Computed values

When the reaction B2H6(g) → BH3* + BH3(g) (dissociative adsorption) at the two atoms of one dimer (bare Ge and bare Ge) on otherwise H-covered Ge(001)-2×1, strained by −3.0% in its plane (2.41 nm² cell) is calculated with rev-vdW-DF2//r²SCAN+rVV10 (remark: not checked against measurements), the reactant adsorption energy (negative if bound) is -0.28 eV, the reaction energy with both reactants and products at infinite separation is 1.12 eV and the E_rxn at the most stable site found (separated products vs. separated reactants) is 0.86 eV.
When the reaction O-H* + Si(nPr)(OMe)3 → O-Si(nPr)(OMe)2* + MeOH (first ligand exchange) on amorphous SiO2 with 4.1 OH per nm² (1.45 nm² cell) is calculated with ωB97M-V//r²SCAN+rVV10 (remark: not checked against measurements; one patch of a glass that a learned potential made), the reactant adsorption energy (negative if bound) is -1.47 eV, the reaction energy with both reactants and products at infinite separation is -0.94 eV, the ΔE_rxn from the separated reactants to the adsorbed products, prior to desorption is -1.43 eV and the product desorption energy is 0.50 eV.
When the ligand transfer F* + BCl3 → Cl* + BFCl2, which hands Cl to a top Al atom (originally bonded to 6 F; already with 1 Cl in place of as many F) on α-AlF3(01-12), six-coordinated site (1.92 nm² cell) is calculated with RPBE//r²SCAN+rVV10 (remark: not checked against measurements), the reactant adsorption energy before reaction (negative means binding) is 0.23 eV.
We ran RPBE//r²SCAN+rVV10 on the reaction Ge2H6(g) + H* → GeH3* + GeH4(g) (exchange with a surface group; the molecule's Ge atom gives one of its own H atoms to the leaving group, and takes the surface's) at a surface Si atom on H-covered Si(001)-2×1, strained by +1.5% in its plane (2.44 nm² cell) (remark: not checked against measurements) and found that its reactant adsorption energy (negative if bound) is 0.36 eV, its reaction energy with both reactants and products at infinite separation is 0.03 eV, its ΔE_rxn from the separated reactants to the adsorbed products, prior to desorption is 0.21 eV and its product desorption energy is -0.18 eV.
When the ligand transfer F* + HI → I* + HF, which hands I to a top Zn atom (originally bonded to 4 F and 1 O) on fluorine-passivated wurtzite ZnO(10-10) with 11.9 fluorine atoms per nm² (1.34 nm² cell) is calculated with HSE06-D3(BJ)//r²SCAN+rVV10 (remark: not checked against measurements; the surface is metastable, as it has a lower form), the reactant adsorption energy before reaction (negative means binding) is -0.41 eV, the energy of the separated products relative to the separated reactants is -1.00 eV, the ΔE_rxn (separated reactants → adsorbed products, before desorption) is -1.11 eV and the E_des of the gaseous product is 0.11 eV.
We ran ωB97M-V//r²SCAN+rVV10 on the reaction MoO2Cl2 → MoO2Cl* + Cl* (dissociative adsorption) on clean (001) facet of monoclinic WO3 (1.08 nm² cell) (remark: not checked against measurements) and found that its reactant adsorption energy (negative if bound) is -1.13 eV and its overall reaction energy, from the separated reactants to the product is -0.74 eV.
When the reaction H2(g) → H* + H* (dissociative adsorption; H goes to the Al adatom and H to the N rest atom) at an adatom and the nearest rest atom (bare Al and bare N) on clean AlN(000-1)-(2×2) with Al adatoms (1.00 nm² cell) is calculated with ωB97M-V//r²SCAN+rVV10 (remark: not checked against measurements), the reactant adsorption energy (negative if bound) is -0.22 eV and the overall reaction energy, from the separated reactants to the product is -2.71 eV.
When the ligand transfer F* + B(CH3)3 → CH3* + BF(CH3)2, which hands CH3 to a top Hf atom (originally bonded to 6 F) on (100) HfF4 surface (1.52 nm² cell) is calculated with RPBE//r²SCAN+rVV10 (remark: not checked against measurements), the reactant adsorption energy before reaction (negative means binding) is 0.56 eV, the energy of the separated products relative to the separated reactants is 0.81 eV, the ΔE_rxn (separated reactants → adsorbed products, before desorption) is 1.13 eV and the E_des of the gaseous product is -0.32 eV.
We ran rev-vdW-DF2//r²SCAN+rVV10 on the ligand transfer F* + Ga(CH3)3 → CH3* + GaF(CH3)2, which hands CH3 to a top Hf atom (originally bonded to 5 F and 3 O) on fluorinated monoclinic HfO2(-111), with 18.3 F per nm² (1.31 nm² cell) (remark: not checked against measurements; the starting site has a lower form; the surface is metastable, as it has a lower form) and found that its reactant adsorption energy before reaction (negative means binding) is -0.42 eV, its energy of the separated products relative to the separated reactants is 0.96 eV, its ΔE_rxn (separated reactants → adsorbed products, before desorption) is 0.15 eV and its E_des of the gaseous product is 0.81 eV.
When the reaction HfCl4 → HfCl3* + Cl* (dissociative adsorption) on bare α-Al2O3(0001) (1.37 nm² cell) is calculated with HSE06-D3(BJ)//r²SCAN+rVV10 (remark: not checked against measurements), the reactant adsorption energy (negative if bound) is -4.62 eV, the overall reaction energy, from the separated reactants to the product is -4.35 eV and the reaction energy at the most stable site found, from separated reactants to product is -4.83 eV.
We ran r²SCAN+rVV10 on the etch step *NH + HBr(g) → Br (on 1 Ga) + *NH-H (HBr splitting its H-Br bond) on GaN(10-10), with one F on each top Ga and one H on each top N (0.99 nm² cell) (remark: not checked against measurements) and found that its E_ads of the reactant (negative if bound) is -0.50 eV and its energy of the product state with respect to the non-interacting reactants is 0.81 eV.
We ran rev-vdW-DF2//r²SCAN+rVV10 on the reaction C3H8(g) → CH(CH3)2* + H* (dissociative adsorption; CH(CH3)2 goes to the Si atom and H to the C atom) at an atom of a step's edge and the lower terrace's nearest (bare Si and bare C) on 4H-SiC(000-1) with bilayer-height steps and H termination away from the reaction site (2.62 nm² cell) (remark: not checked against measurements) and found that its reactant adsorption energy (negative if bound) is -0.33 eV and its overall reaction energy, from the separated reactants to the product is -2.54 eV.